Simulation summary

Compound; Case; Method; Remark; B_VRH [GPa]; Polycrystalline shear modulus in the Hill approximation [GPa]
polar o-HfO2 co-doped on the cation sublattice with Sr (3.12%) and W (3.12%); unstressed, disorder represented by a single Hf30SrWO64 quasirandom cell; LDA; not checked against measurements; 225; 113
polar orthorhombic ZrO2 (Pca2₁) with C on 3.12% of anion sites, charge-compensated by vacancies on 3.12% of O sites; fully relaxed Zr32C2O60 supercell; r2SCAN; not checked against measurements; 207; 95